First-principles data

Q: What does HSE12 give for the tetragonal MgV<sub>2</sub>Rh<sub>3</sub>(110) surface in P4/mmm (8.0 Å thick film)?
A: The theoretical bandgap energy is 0.00 eV.

Task: estimate the HSE06 result for the monoclinic KAlS<sub>2</sub>(001) surface in C2/c (7.6 Å thick film).
Answer: theoretical bandgap energy 4.04 eV

Task: estimate the r2SCAN result for Sc2Cr2CSi2 in C2/m.
Answer: electronic DOS in a window of about ±0.2 eV centered on the Fermi energy 0.338 states/eV per atom, shear modulus (VRH average) 87.27 GPa, Hill-averaged Young's modulus 220.6 GPa, Poisson's ratio (Voigt–Reuss–Hill average) 0.264, v<sub>L</sub> (polycrystal) 7.878 km s⁻¹ and transverse elastic wave velocity in the polycrystal 4.460 km s⁻¹

Q: What does r2SCAN give for monoclinic Hg<sub>3</sub>Zn<sub>2</sub>Se<sub>2</sub>Te<sub>3</sub> in Cm?
A: The a-axis lattice constant is 14.63 Å, the unit-cell edge length b is 4.371 Å, the unit cell dimension c is 10.78 Å, the crystal density is 7.074 g cm⁻³, the mean NN distance is 2.602 Å and the conventional unit cell angle β is 119.9 °.